DFT results

Compound; Method; Remark; n-type barrier height [eV]; p-type barrier height [eV]
Pt3Sn on BP(110); r2SCAN with HSE06 band edges; this method failed its lab check; 0.93; 1.02
Lu deposited on Ge(100); r2SCAN with HSE06 band edges; -; 0.03; 0.62
HfB2(10-11)/KHgF3(110) interface; r2SCAN+rVV10 with HSE06 band edges; this method failed a lab check: a barrier's change between two metals on one substrate; -0.36; 2.53
Fd-3m ZrW2(111) on F-43m InSb(111)A; r2SCAN+rVV10 with HSE06 band edges; this method failed a lab check: a barrier's change between two metals on one substrate; -0.06; 0.15